r²SCAN on r²SCAN+rVV10 geometries gives a surface Mo atom (bonded to 10 Mo, and to Cl and Si of the adsorbate; 0.1 Å above the adsorbate-free surface's top heavy atom; one of 2 alike) beside intact adsorbed SiCl2 on Mo(110) (clean surface) (0.89 nm⁻² coverage) (remark: at best metastable, as a reacted form is lower) a Bader charge of Mo (ground state) of 0.20 e, a Bader charge of Mo (with the core hole, counting its charge) of -0.26 e and a range of the initial-state Mo 3d5/2 shifts over the like atoms (highest less lowest) of 0.07 eV.